crystal  case  theory  remark  Bader charge of the attacked P [e]  Bader charge of the leaving O [e]  Bader charge of the molecule's O [e]  Bader charge of the transferred H [e]
BPSG with an atomic ratio B:P:Si = 3:2:14 (modeled as Si28B6P4O75)  reaction P-O + H2O → P-OH + H-O of one molecule with one P-O bond, transition-state structure at a typical bond of length 1.56 Å, where the P under attack has 4 O neighbors and the departing O has 1 P and 1 Si, at 147° to the bond  r2SCAN+rVV10  the glass is a bond-switching model; other bonds change too; the highest of 2 saddles; the H passes by way of another atom; a higher saddle may lie on the way  3.73  -1.60  -1.26  0.65